DFT results

We ran HSE06 on r²SCAN geometries on a Ga atom (neighbours O at 1.79, 1.85, 1.85 and 1.91 Å; nearest metal Ga at 3.13 Å; 4.39 Å from the defect) at an O vacancy (charge +1; the missing O was bonded to 1 In and 2 Ga; nearest metals Ga at 1.7 Å, In at 1.8 Å, Ga at 2.5 Å, Zn at 3.4 Å and In at 3.4 Å) in amorphous InGaZnO4 of low density (5.53 g/cm³) (remark: not checked against measurements; a learned potential made the glass; this method's Ga and In couplings were 30 to 70% too small in two measured radicals; the isotropic part lacks core polarization; this form is never the stable one in HSE06) and found that its ⁶⁹Ga isotropic hyperfine coupling constant is 52.3 MHz, its ⁶⁹Ga principal hyperfine coupling (smallest in magnitude) is 49.4 MHz, its gallium-69 principal hyperfine parameter A of intermediate magnitude is 49.8 MHz and its principal value of A(⁶⁹Ga) with the largest magnitude is 57.8 MHz. We ran LAK on r²SCAN geometries on a Ga atom (neighbours O at 1.87, 1.87, 1.93, 1.96 and 2.09 Å; nearest metal Ga at 2.96 Å; 4.58 Å from the defect) at an O vacancy holding one H (charge 0; as H on metal; the missing O was bonded to 3 Ga; nearest metals Ga at 1.8 Å, Ga at 2.0 Å, Ga at 2.2 Å, Ga at 3.2 Å and Ga at 3.3 Å) in amorphous Ga2O3 (remark: not checked against measurements; a learned potential made the glass; the isotropic part lacks core polarization; this form is never the stable one in HSE06) and found that its ⁶⁹Ga isotropic hyperfine coupling constant is 33.8 MHz, its ⁶⁹Ga principal hyperfine coupling (smallest in magnitude) is 32.8 MHz, its gallium-69 principal hyperfine parameter A of intermediate magnitude is 33.7 MHz and its principal value of A(⁶⁹Ga) with the largest magnitude is 34.9 MHz. We ran LAK on r²SCAN geometries on a Ga atom (neighbours O at 1.82, 1.83, 1.86 and 1.88 Å; H at 2.19 Å; nearest metal Ga at 3.01 Å; 2.19 Å from the defect) at interstitial H (charge 0; as H on metal; nearest metals Zn at 1.9 Å, Ga at 1.9 Å, Ga at 2.2 Å, Ga at 2.9 Å and Zn at 2.9 Å) in amorphous gallium-zinc oxide (5:1 Ga:Zn) (remark: a learned potential made the glass; the isotropic part lacks core polarization; this form is never the stable one in HSE06) and found that its ⁶⁹Ga isotropic hyperfine coupling constant is -60.5 MHz, its ⁶⁹Ga principal hyperfine coupling (smallest in magnitude) is -58.0 MHz, its gallium-69 principal hyperfine parameter A of intermediate magnitude is -61.5 MHz and its principal value of A(⁶⁹Ga) with the largest magnitude is -62.1 MHz. We ran LAK on r²SCAN geometries on a Ga atom (neighbours O at 1.85, 1.87, 1.92, 2.01 and 2.07 Å; nearest metal Ga at 2.80 Å; 5.24 Å from the defect) at an O vacancy (charge +1; the missing O was bonded to 2 In, 1 Ga and 1 Zn; nearest metals In at 2.0 Å, In at 2.0 Å, Ga at 2.2 Å, Zn at 2.5 Å and Zn at 3.6 Å) in amorphous In-Ga-Zn-O (In:Ga:Zn = 1:3:2) (remark: not checked against measurements; a learned potential made the glass; the isotropic part lacks core polarization; this form is never the stable one in HSE06) and found that its ⁶⁹Ga isotropic hyperfine coupling constant is 45.5 MHz, its ⁶⁹Ga principal hyperfine coupling (smallest in magnitude) is 43.6 MHz, its gallium-69 principal hyperfine parameter A of intermediate magnitude is 43.9 MHz and its principal value of A(⁶⁹Ga) with the largest magnitude is 48.9 MHz.